Simulation summary

| formula | system | method | remark | log10 of the net rate per site in s⁻¹ at 250 °C, ignoring competing reactions | log10 of the net rate per site in s⁻¹ at 400 °C, ignoring competing reactions | log10 of the net rate per site in s⁻¹ at 550 °C, ignoring competing reactions |
|---|---|---|---|---|---|---|
| methylated amorphous SiO2 as a model for SiOCH, with 2.8 Si–CH3 nm⁻² and 1.4 OH nm⁻² | reaction [C5H7O2]* + MoO2Cl2 → Cl* + [C5H7O2]MoO2Cl* at a full inhibitor layer of acetylacetone (enol) (bound by Hacac + OH* → C5H7O2* + H2O; 0.7 per nm²), 1.45 nm² cell, gas at 10 Pa | transition-state theory on optB88-vdW//r2SCAN+rVV10 | not checked against measurements; from a constrained structure, not a true saddle; one patch of a glass that a learned potential made; the product can fall back, so it assumes a further step that takes 1 s; the slab may have a lower form; with estimated vibrations | -21.5 | -19.7 | -18.5 |